Lu(CH3ON)2(HCO2)3 (C2, monoclinic)
functional: r2SCAN meta-GGA
electron effective mass along [010]: 3.7 m_0
me* at 5° from the ab-plane normal: 35 m_0